Calculated properties

## cesium tetrafluoroaluminate (CsAlF$_4$) [P-62m, No. 189], substitutional Si impurity at the Al site, 1 out of 6
DFT (PBEsol) results
remark: doubtful
net spin moment of the cell: 0.333 μB
largest spin moment on one atom: 0.008 μB

## InTiZr$_2$ [P4/mmm, No. 123], neutral Ti-site vacancy, 32-atom supercell, elemental reference states
DFT (r2SCAN) results
formation energy: 1.56 eV

## AlTaTiW [F-43m, No. 216], substitutional Zr impurity at the Ti site, 1 out of 8
DFT (PBEsol) results
density of states within about 0.4 eV of the Fermi level: 0.630 states/eV per atom

## CaMgSe$_2$ [Amm2, No. 38]
DFT (r2SCAN) results
hole mass (harmonic mean over directions): 0.449 m_e

## Au$_2$V$_3$ [I4/mmm, No. 139], neutral vanadium-site vacancy (8-fold site), 25-atom supercell
vdW-DF-C09 results
density of states within about 0.4 eV of the Fermi level: 0.882 states/eV per atom

## ordered MoS$_{0.5}$SeTe$_{0.5}$ [C2/m, No. 12], atomically thin sheet, 1 ML
r²SCAN+D3(BJ) results
cleavage energy: 0.43 J/m2

## TiV(0 0 1) slab [P4/nmm, No. 129], 19.3 Å thick film
r²SCAN+D3(BJ) results
work function: 3.42 eV

## AlGa$_2$NP$_2$ [I-4m2, No. 119], substitutional Hg impurity at the Al site, 1 out of 5
hybrid DFT (HSE06) results
theoretical widest gap near the Fermi level: 1.005 eV
theoretical gap between filled and empty levels: 0.000 eV

## K2PdS2 [Cmc21], (010) surface, 17.2 Å film
DFT (PBEsol) results
surface energy: 0.54 J/m2

## ordered Hf$_{0.25}$Zr$_{0.25}$Ti$_{1.5}$Mn [I4/mmm, No. 139]
hybrid DFT (HSE06) results
theoretical band gap: 0.00 eV

## In$_2$Mg$_6$N [P4/mmm, No. 123], substitutional Sn impurity at the In site, 1 out of 8
DFT (r2SCAN) results
density of states within about 0.4 eV of the Fermi level: 0.298 states/eV per atom

## B$_3$W$_4$, (010)-cut slab, ~8 Å thick, outermost W replaced by Cr
DFT (r2SCAN) results
remark: doubtful
work function: 4.53 eV

## ordered Sn$_{0.25}$Ge$_{0.75}$Se$_{0.75}$Te$_{0.25}$(11-20) slab [R3m, No. 160], 10.1 Å thick film
DFT (r2SCAN) results
surface energy: 0.28 J/m2

## AgCu$_3$Ti$_4$Zr$_4$ [Cm, No. 8]
DFT (r2SCAN) results
mean distance from Ag to its 12 nearest neighbours: 2.935 Å
mean distance from Cu to its 12 nearest neighbours: 2.907 Å

## CGe$_5$Si$_6$ [P1, No. 1], neutral Si-site vacancy (site 2 of 3), 36-atom supercell
hybrid DFT (HSE06) results
theoretical widest gap near the Fermi level: 0.228 eV
theoretical gap between filled and empty levels: 0.000 eV

## LaSc$_6$Y [P-6m2, No. 187], substitutional Zr impurity at the Sc site (site 2 of 2), 16.7% Zr doping
r²SCAN+rVV10 results
density of states within about 0.4 eV of the Fermi level: 1.504 states/eV per atom